Simulation summary

6-micron zincblende BN film with a doping level of 2 x 10^15 cm^-3 by VASP (PBE) (remark: an upper limit) => common logarithm of the tunnelling current at the onset of breakdown -20 A/cm²
rhombohedral La₂Li₃P₃ [R-3m, no. 166] by r²SCAN => magnetic moment per atom 0.0 μB/atom